When Ni6Cu5Al (Immm) (+2% uniaxial strain along [010]) is calculated with DFT-PBEsol, the mean density of states in a window of roughly ±0.4 eV centred on E$_F$ is 1.096 states/eV per atom, the strain energy per atom is 1.038 meV per atom and the stress along the uniaxial loading direction (positive for tension) is 1.641 GPa. When BaPdGa (P21/c) (on the lattice of CaPdGa) is calculated with DFT-HSE06, the mean density of states in a window of roughly ±0.4 eV centred on E$_F$ is 0.424 states/eV per atom. We ran DFT-r2SCAN on intermetallic Cu$_5$RuAl$_6$ (#65) and found that its mean density of states in a window of roughly ±0.4 eV centred on E$_F$ is 0.235 states/eV per atom, its Hill-averaged shear modulus G$_H$ is 66.48 GPa, its VRH Young's modulus is 173.7 GPa, its polycrystalline Poisson's ratio ν (Hill average) is 0.307, its longitudinal sound velocity v$_l$ (polycrystalline) is 6.200 km/s and its polycrystalline transverse sound velocity is 3.273 km/s. When Hf$_2$V$_2$SiGe (#42) is calculated with DFT-r2SCAN, the mean density of states in a window of roughly ±0.4 eV centred on E$_F$ is 0.519 states/eV per atom and the ΔE vs. Cmcm order is -2.615 meV per atom. We ran DFT-HSE06 on tin mercury zinc selenide (SnHg$_2$Zn$_3$Se$_6$) (#5) and found that its mean density of states in a window of roughly ±0.4 eV centred on E$_F$ is 0.122 states/eV per atom. When calcium yttrium selenide (CaYSe$_2$) (#227) is calculated with MGGAC, the mean density of states in a window of roughly ±0.4 eV centred on E$_F$ is 0.351 states/eV per atom. When Nb$_2$Mo$_2$S$_7$Se (#156) is calculated with DFT (LDA), the mean density of states in a window of roughly ±0.4 eV centred on E$_F$ is 0.372 states/eV per atom. We ran r²SCAN+rVV10 on MgVGaO₄ (No. 74) and found that its mean density of states in a window of roughly ±0.4 eV centred on E$_F$ is 0.268 states/eV per atom, its DOS spin polarization near E$_F$ is 99.98 % and its largest local magnetic moment (spin contribution) is 1.837 μ_B. When manganese iridium copper germanide (MnIr$_4$CuGe$_2$) (#123) is calculated with DFT-PBEsol (remark: not the ground state), the mean density of states in a window of roughly ±0.4 eV centred on E$_F$ is 0.452 states/eV per atom and the largest local magnetic moment (spin contribution) is 3.512 μ_B. We ran DFT-HSE06 on BaY2Se3 (P-3m1) (P-3m1 order) and found that its mean density of states in a window of roughly ±0.4 eV centred on E$_F$ is 0.334 states/eV per atom. When osmium gallium oxide (OsGaO$_4$) (#14) is calculated with vdW-DF-cx, the mean density of states in a window of roughly ±0.4 eV centred on E$_F$ is 0.554 states/eV per atom. We ran DFT-HSE06 on intermetallic Fe$_3$CoPd$_2$Ni$_6$ (#99) and found that its mean density of states in a window of roughly ±0.4 eV centred on E$_F$ is 0.272 states/eV per atom, its DOS spin polarization near E$_F$ is -24.24 % and its largest local magnetic moment (spin contribution) is 3.564 μ_B. When molybdenum gallium carbide (Mo$_3$GaC$_2$) (#194) is calculated with SOGGA, the mean density of states in a window of roughly ±0.4 eV centred on E$_F$ is 0.648 states/eV per atom. When MgNi2Te3 (P6322) (+1.6% biaxial strain in the (0001) plane, other dimensions held) is calculated with PBEsol+SOC, the mean density of states in a window of roughly ±0.4 eV centred on E$_F$ is 0.629 states/eV per atom, the strain energy per atom is 5.827 meV per atom and the average in-plane stress (tensile positive) is 2.809 GPa. We ran DFT (LDA) on scandium gold arsenide (ScAu$_4$As$_2$) (#136) (at the lattice parameters of ScCu$_4$As$_2$) and found that its mean density of states in a window of roughly ±0.4 eV centred on E$_F$ is 0.290 states/eV per atom. We ran DFT-HSE06 on orthorhombic dimolybdenum carbide (biaxially strained by +1% in the (100) plane) and found that its mean density of states in a window of roughly ±0.4 eV centred on E$_F$ is 0.419 states/eV per atom, its strain energy per atom is 3.814 meV per atom and its average in-plane stress (tensile positive) is 5.055 GPa. When TiZr$_2$Ru$_4$Ge$_2$Si$_2$ (#71) is calculated with DFT-r2SCAN, the mean density of states in a window of roughly ±0.4 eV centred on E$_F$ is 0.611 states/eV per atom. We ran r²SCAN+rVV10 on magnesium iron nickel oxide (Mg$_5$FeNi$_2$O$_8$) (#123) (remark: not the ground state) and found that its mean density of states in a window of roughly ±0.4 eV centred on E$_F$ is 0.127 states/eV per atom, its DOS spin polarization near E$_F$ is -98.72 % and its largest local magnetic moment (spin contribution) is 3.634 μ_B. We ran TASK on Pb2Sn3HgTe6 (C2/m) and found that its mean density of states in a window of roughly ±0.4 eV centred on E$_F$ is 0.265 states/eV per atom. When MoPdSe4 (P21/c) is calculated with LAK, the mean density of states in a window of roughly ±0.4 eV centred on E$_F$ is 0.561 states/eV per atom. We ran DFT-PBEsol on CaAuIn (Pnma) (at 4 GPa) and found that its mean density of states in a window of roughly ±0.4 eV centred on E$_F$ is 0.430 states/eV per atom. We ran DFT-r2SCAN on ZrTi5S8 (Cmmm) (+3% uniaxial strain along [001], other dimensions held) and found that its mean density of states in a window of roughly ±0.4 eV centred on E$_F$ is 0.758 states/eV per atom and its stress along the uniaxial loading direction (positive for tension) is 5.802 GPa. When VSeS (#6) is calculated with BEEF-vdW, the mean density of states in a window of roughly ±0.4 eV centred on E$_F$ is 0.524 states/eV per atom, the DOS spin polarization near E$_F$ is -10.13 % and the largest local magnetic moment (spin contribution) is 0.853 μ_B. We ran GFN1-xTB (tight binding) on NbW$_3$S$_4$Se$_4$ (#187) (biaxially strained by -1% in the (0001) plane) and found that its mean density of states in a window of roughly ±0.4 eV centred on E$_F$ is 0.474 states/eV per atom.